According to r2SCAN meta-GGA, trigonal HfCe$_{2}$N$_{3}$ in P$\bar{3}$m1 has a site magnetic moment (max.) of 0.39 Bohr magnetons, a saturation magnetization of 0.00 T, a modulus of the electron spin polarization P(E$_{F}$) of 0.00 % and a FM stabilisation energy against the most favourable competing order of -7 meV per magnetic atom.

At the r2SCAN+rVV10 level, monoclinic MoSn$_{4}$Cd$_{6}$Ag$_{12}$SiTe$_{12}$Se$_{12}$ in C2 (remark: the magnetic order is undecided) shows a site magnetic moment (max.) of 1.28 Bohr magnetons, a saturation magnetization of 0.02 T and a FM stabilisation energy against the most favourable competing order of 0.0 meV per magnetic atom.

At the r2SCAN meta-GGA level, hexagonal GaBe$_{3}$Ti$_{2}$ in P6$_{3}$/mmc (remark: the magnetic order is undecided) shows a site magnetic moment (max.) of 0.90 Bohr magnetons, a saturation magnetization of 0.40 T, a modulus of the electron spin polarization P(E$_{F}$) of 35 % and a FM stabilisation energy against the most favourable competing order of 1 meV per magnetic atom.

At the r2SCAN meta-GGA level, rhombohedral NiCu$_{3}$Te$_{8}$ in R$\bar{3}$ shows a site magnetic moment (max.) of 0.67 Bohr magnetons, a saturation magnetization of 0.03 T, a modulus of the electron spin polarization P(E$_{F}$) of 24 % and a FM stabilisation energy against the most favourable competing order of 17 meV per magnetic atom.